Computed values

Within r2SCAN+rVV10, the etch step Cl2(g) → Cl (on 1 O) + Cl (on 2 Ga), with the surface's O-Ga formed (Cl2 breaking its Cl-Cl bond) on clean β-Ga2O3(010) surface (lateral cell size: 1.37 nm²) (remark: the surface is metastable, as it has a lower form; charges from the smooth valence density) is found to have a sum of the Bader charges of the atoms from the gas phase at the TS of -0.24 e and a combined Bader charge of the atoms originally in the gas phase, with the products still adsorbed of -0.35 e.
The etch step CH3F(g) → CH3 (on 1 O) + F (on 3 Y) (CH3F breaking its C-F bond) on Y2O3(111) (bixbyite, Ia-3, clean surface) (lateral cell size: 1.94 nm²) was studied in r2SCAN+rVV10 (remark: charges from the smooth valence density), where its sum of the Bader charges of the atoms from the gas phase at the TS equals -0.23 e and its combined Bader charge of the atoms originally in the gas phase, with the products still adsorbed equals -0.34 e.
Within r2SCAN+rVV10, the etch step (*O)3Si(OH) + HCl(g) → (*O)2SiCl(OH) + *OH (HCl breaking the Si-O back bond) on non-crystalline SiO2 with free OH at an areal density of 1.4 nm⁻² (reacting Si initially has O nearest neighbors at 1.62, 1.63, 1.65 and 1.66 Å and loses its bond to the one at 1.66 Å, 1.45 nm² cell) (remark: one patch of a glass that a learned potential made; one site of one small amorphous model; the surface is metastable, as it has a lower form; charges from the smooth valence density) is found to have a sum of the Bader charges of the atoms from the gas phase at the TS of -0.06 e and a combined Bader charge of the atoms originally in the gas phase, with the products still adsorbed of -0.12 e.